Crystal	Space group	System	lab value	Theory	Remark	Formation energy [eV atom⁻¹]
ordered Ta<sub>0.5</sub>Nb<sub>0.5</sub>Te<sub>4</sub>	P422	-	-	PBEsol	doubtful: it includes the strain energy of another functional's geometry	-0.29
In2SiGeO7	Cm	-	-	PBE+D3(BJ)	doubtful: it includes the strain energy of another functional's geometry	-1.91
In<sub>2</sub>AuNi<sub>3</sub>	I4mm	-	-	MACE-MPA-0 (machine-learned potential)	-	-0.04
Pd<sub>2</sub>NiCoGe<sub>2</sub>Si<sub>2</sub>	Pm	-	-	PBEsol	-	-0.43
Pb3ZrTiSnO9	Pm	-	-	PBEsol	-	-2.14
Sn<sub>3</sub>PbO<sub>4</sub>	Amm2	-	-	SevenNet-0+D3(BJ) (machine-learned potential)	-	-1.37
ordered W<sub>0.5</sub>Mo<sub>0.5</sub>O<sub>3</sub>	Pm	-	-	rev-vdW-DF2	-	-2.15
Si<sub>5</sub>CGe<sub>4</sub>	Imm2	-	-	PET-OMat-S (machine-learned potential)	-	0.14
GaInP<sub>2</sub>N<sub>4</sub>O<sub>2</sub>	P1	-	-	SevenNet-l3i5 (machine-learned potential)	-	-0.68
YKSO	P2/m	-	-	PBEsol	-	-2.26
ordered TaAs<sub>0.5</sub>P<sub>0.5</sub>	Imm2	-	-	PBEsol	-	-0.80
Ca<sub>6</sub>SiGeO<sub>2</sub>	Imm2	-	-	PBEsol+D3(BJ)	doubtful: it includes the strain energy of another functional's geometry	-1.71
ScTaFeCo	P4mm	-	-	LDA	doubtful: it includes the strain energy of another functional's geometry	-0.28
ordered PdTe<sub>0.25</sub>Se<sub>1.75</sub>	R3	-	-	LDA	-	-0.31
Mn<sub>3</sub>MgNa<sub>2</sub>O<sub>8</sub>	R-3m	-	-	r2SCAN	doubtful: it includes the strain energy of another functional's geometry	-2.14
FeNi2C	Cc	-	-	PBEsol	-	0.04
Pt<sub>12</sub>GaGeSn<sub>2</sub>	I4/mmm	-	-	PET-OMat-S (machine-learned potential)	-	-0.36
RhLaSb	P-62m	-	-	r2SCAN	doubtful: it includes the strain energy of another functional's geometry	-1.05
Mg<sub>4</sub>S<sub>2</sub>TeSe	Pm	-	-	PET-MAD-S 1.6+D3(BJ) (machine-learned potential)	-	-1.46
NiAsP	Pca21	-	-	MACE-MPA-0 (machine-learned potential)	-	-0.29
Al<sub>2</sub>PbO<sub>4</sub>	Ama2	-	-	r2SCAN	-	-2.72
GaIn<sub>3</sub>Te<sub>2</sub>Se<sub>2</sub>	C2	-	-	AM05	-	-0.37
orthorhombic SnS	Pnma	-	formation enthalpy -100 kJ/mol (298 K)	r2SCAN+rVV10	-	-0.58
Sb<sub>2</sub>SeTe<sub>2</sub>	R-3m	ultrathin sheet, 1 ML	-	r2SCAN+D4	doubtful: it includes the strain energy of another functional's geometry	-0.11